{"compound": "zinc-blende GaP", "space_group": "F-43m", "system": "Ti on Ga's site, charge 0, spin 1/2, about D2 symmetry, nucleus: P with 4 Ga at 2.35 to 2.36 Å, 5.97 Å from the atom with the most spin, mean of 4 alike", "method": "PBEsol on HSE06 geometries", "remark": "another electronic state than HSE06's; the isotropic part lacks core polarization; in a test radical the isotropic part was over 25% off the all-electron value", "A_iso(³¹P) [MHz]": 6.44, "dipolar ³¹P hyperfine coupling T (A∥ = A_iso + 2T) [MHz]": 0.62}
{"compound": "indium phosphide", "system": "phosphorus-on-indium antisite defect paired with a phosphorus-on-indium antisite defect, charge +1, spin 1/2, about C1 symmetry, nucleus: P with 3 In at 2.55 to 2.56 Å and 1 P at 2.63 Å, with the most spin", "method": "r²SCAN on HSE06 geometries", "remark": "this charge is never the stable one; the isotropic part lacks core polarization", "A_iso(³¹P) [MHz]": 919, "dipolar ³¹P hyperfine coupling T (A∥ = A_iso + 2T) [MHz]": 86.1}